Computed values

Q: What does G0W0@ωB97X-D3(BJ)//ωB97X-D3(BJ) give for gaseous Ga(O2CH)2 (name: bis(formato)gallium) (remark: not checked against measurements)?
A: The binding energy of the occupied level numbered 7 from the HOMO, degenerate sets counted once is 14.4 eV, the binding energy of the occupied level numbered 8 from the HOMO, degenerate sets counted once is 14.9 eV, the binding energy of the occupied level numbered 9 from the HOMO, degenerate sets counted once is 15.7 eV, the binding energy of the occupied level numbered 10 from the HOMO, degenerate sets counted once is 16.0 eV, the binding energy of the occupied level numbered 11 from the HOMO, degenerate sets counted once is 16.4 eV and the binding energy of the occupied level numbered 12 from the HOMO, degenerate sets counted once is 16.9 eV.

Task: estimate the G0W0@ωB97X-D3(BJ)//ωB97X-D3(BJ) result for gaseous Al(SiH3)2 (name: bis(silyl)aluminium) (remark: not checked against measurements).
Answer: binding energy of the occupied level numbered 7 from the HOMO, degenerate sets counted once 12.9 eV, binding energy of the occupied level numbered 8 from the HOMO, degenerate sets counted once 17.6 eV and binding energy of the occupied level numbered 9 from the HOMO, degenerate sets counted once 17.8 eV